Simulation summary

| formula | space group | system | theory | result |
|---|---|---|---|---|
| Ga4As3P | P-43m | O on As's site | r2SCAN with HSE06 band edges | (+/-) level relative to the valence band maximum 0.91 eV; (+/-) level's depth below the conduction band minimum 0.76 eV |
| clinobarylite (BaBe2Si2O7) | - | Ni substitutional on Be (Ni_Be) | HSE06 | (2-/3-) level relative to the valence band maximum 7.32 eV; (2-/3-) level's depth below the conduction band minimum 0.31 eV |
| C | Fd-3m | substitutional Al atom (Al_C) | DD-RSH-CAM | (+/0) level relative to the valence band maximum 0.40 eV; (+/0) level's depth below the conduction band minimum 5.17 eV; (0/-) level relative to the valence band maximum 1.17 eV; (0/-) level's depth below the conduction band minimum 4.40 eV |
| Ba6SrZr(BO3)6 | R-3 | N substitutional on O (N_O), 18f site at (0.04, 0.15, 0.38) | r2SCAN with HSE06 band edges | (+/0) level relative to the valence band maximum 0.74 eV; (+/0) level's depth below the conduction band minimum 5.14 eV; (0/-) level relative to the valence band maximum 2.18 eV; (0/-) level's depth below the conduction band minimum 3.70 eV |